r²SCAN, by a search for non-collinear orders run on Ir₂Y₂Ba₃O₁₂ (Pn3̄m) finished: net moment with spins free to turn = 0.00 μB per formula unit
r²SCAN+U, by a search for non-collinear orders run on Fe₂AgOF₅ (Pmma) finished: net moment with spins free to turn = 0.00 μB per formula unit
r²SCAN+U, by a search for non-collinear orders run on In₃Fe₂MnO₉ (Cmcm) finished: net moment with spins free to turn = 1.73 μB per formula unit
r²SCAN+U, by a search for non-collinear orders run on Fe5O7 (Cm) finished: net moment with spins free to turn = 4.00 μB per formula unit
r²SCAN, by a search for non-collinear orders run on RuMnSrKO₆ (F4̄3m) finished: net moment with spins free to turn = 0.07 μB per formula unit
r²SCAN+U, by a search for non-collinear orders run on Mo₃Fe₄O₁₄ (I4̄2m) finished: net moment with spins free to turn = 4.98 μB per formula unit
r²SCAN+U, by a search for non-collinear orders run on MnFe6In3GaTiO18 (Pnn2) finished: net moment with spins free to turn = 3.31 μB per formula unit
r²SCAN, by a search for non-collinear orders run on NaCuMn2Se3 (Cmcm) finished: net moment with spins free to turn = 0.00 μB per formula unit
r²SCAN, by a search for non-collinear orders run on FeIrO3 (P63/mmc) finished: net moment with spins free to turn = 0.00 μB per formula unit
r²SCAN, by a search for non-collinear orders run on HfAg₃Cs₂F₁₂ (C2) finished: net moment with spins free to turn = 0.00 μB per formula unit
r²SCAN, by a search for non-collinear orders run on CuFeNaAsTe (P3m1) finished: net moment with spins free to turn = 0.00 μB per formula unit
r²SCAN, by a search for non-collinear orders run on TiMnN₂ (P3m1) finished: net moment with spins free to turn = 0.00 μB per formula unit
r²SCAN+U, by a search for non-collinear orders run on CaCu3Re4O12 (Im-3) finished: net moment with spins free to turn = 0.00 μB per formula unit
r²SCAN+U+rVV10, by a search for non-collinear orders run on GaIn₄Fe₆MnO₁₈ (Pnnm) finished: net moment with spins free to turn = 2.92 μB per formula unit
r²SCAN+U, by a search for non-collinear orders run on Ti₃MgO₄ (Pm3̄m) finished: net moment with spins free to turn = 0.00 μB per formula unit
LDA, by a search for non-collinear orders run on Ni₁₃Mn₃Er₄B₄ (Amm2) (remark: 4f moments left out) finished: net moment with spins free to turn = 0.00 μB per formula unit
r²SCAN+U+rVV10, by a search for non-collinear orders run on Tc₄MnCu₂CaO₁₂ (Immm) finished: net moment with spins free to turn = 2.48 μB per formula unit
r²SCAN+U, by a search for non-collinear orders run on Mn₃Na₂O₄ (P3̄m1) finished: net moment with spins free to turn = 0.00 μB per formula unit
r²SCAN+U, by a search for non-collinear orders run on AlFe₃Mn₈Li₄O₁₆ (Pmmm) finished: net moment with spins free to turn = 2.98 μB per formula unit
r²SCAN+U, by a search for non-collinear orders run on Fe₁₄Mn₂CaO₂₄ (C2/m) finished: net moment with spins free to turn = 40.00 μB per formula unit
r²SCAN+U, by a search for non-collinear orders run on MoFe₃O₆ (P1̄) finished: net moment with spins free to turn = 2.00 μB per formula unit
r²SCAN, by a search for non-collinear orders run on Al₉Mn₃Y₂Ca₄ (P3̄m1) finished: net moment with spins free to turn = 0.00 μB per formula unit
r²SCAN+U, by a search for non-collinear orders run on ReTi₂Sr₃O₉ (P3̄m1) finished: net moment with spins free to turn = 0.00 μB per formula unit
r²SCAN+U, by a search for non-collinear orders run on HfMnO₃ (P6₃cm) finished: net moment with spins free to turn = 0.00 μB per formula unit